Calculated properties

Q: What does r2SCAN meta-GGA give for Ba2Cu2Se3 (space group P4212)?
A: The density is 5.01 g/cm³, the energy above competing phases is 40 meV/atom and the states at Fermi level is 0.03 per eV per atom.